| crystal | space group | functional | Bader volume averaged over La sites [Å3] | Bader volume averaged over Se sites [Å3] | Bader volume averaged over S sites [Å3] |
|---|---|---|---|---|---|
| La₆SeS₅ | C2/m, monoclinic | r2SCAN+rVV10 | 22.7 | 31.6 | 28.1 |